First-principles data

bare m-HfO$_2$(-111) surface, surface Hf atom (bonded to 6 O, and to N of the adsorbate; 0.8 Å below the adsorbate-free surface's top heavy atom; one of 2 alike) beside intact adsorbed Zr(NMe2)4, surface coverage 0.76 nm⁻²
functional: PBEsol ΔSCF on r2SCAN+rVV10 geometries
remark: its lab check passed, but had no case like this; its calibration, in a metal, may not carry over; less sure for a transition metal in a compound
Hf 4f7/2 core ionization energy (relative to the vacuum level of the surface with no adsorbate, calibrated using one experimental peak): 21.02 eV